DFT results

RuCp2 adsorbed on α-cristobalite SiO2(101) with 4.9 NH2 per nm², molecular adsorption, coverage 0.61 nm⁻² / r2SCAN+rVV10 (remark: the surface is metastable, as it has a lower form) / closest-contact distance between adsorbate Ru and surface H atoms not bonded to each other 3.04 Å / largest Ru-C bond length change, adsorbed minus free molecule 0.017 Å